When TiWInC (P-6m2) is calculated with DFT-r2SCAN, the formation energy per atom is -0.4 eV per atom.
When Pt4AgTi3Cu2 (Pmmm, #47) is calculated with optB88-vdW (remark: doubtful: it includes the strain energy of another functional's geometry), the formation energy per atom is -0.6 eV per atom.
When NaBZrO4 (I-4, #82) is calculated with DFT-r2SCAN (remark: without LO-TO splitting), the ω_max(Γ) is 928 cm-1.
We ran MACE-MPA-0 (machine-learned potential) on Li2LaAlO4 (I-42m) (+2.4% biaxial strain in the (110) plane) and found that its V/N is 12 Å³/atom.